CaMnSn(100) (space group P4/nmm, tetragonal), 4.4 Å film | DFT (PBEsol) (remark: not the ground state) | E_vac − E_F 3.22 eV
Mn3Ir(0001) (space group P63/mmc, hexagonal), 8.0 Å film | DFT (PBEsol) (remark: doubtful) | density of states within about 0.2 eV of the Fermi energy 1.169 states/eV per atom
BiAlS3 (space group P3m1), sheet, 2 layers | PBE+D3(BJ) | cleavage energy E_cl 0.39 J/m^2
ScIn3N4 (space group Pm, monoclinic) | DFT-LDA | calculated widest gap in the density of states around E_F 0.695 eV | calculated energy gap between occupied and unoccupied states 0.695 eV
SrCaPt2Cd (space group Imm2, orthorhombic) | DFT (PBE) (remark: doubtful: it includes the strain energy of another functional's geometry) | formation energy -0.72 eV/atom
BiInSe3, neutral antisite In on the Bi sublattice (In_Bi) in a sheet, 35-atom cell | DFT (PBE) (remark: doubtful) | ionization potential (IP) 5.77 eV
Cd2Hg3Se2Te3(100) (space group Imm2, orthorhombic), 9.0 Å film | MACE-MPA-0 (machine-learned potential) | E_surf 0.11 J/m^2
tetragonal hafnium dioxide(100), 3.6 Å film | DFT (PBEsol) | conduction band minimum below the vacuum level 2.34 eV; vs experiment: HfO2 (phase not stated): electron affinity 2.5 eV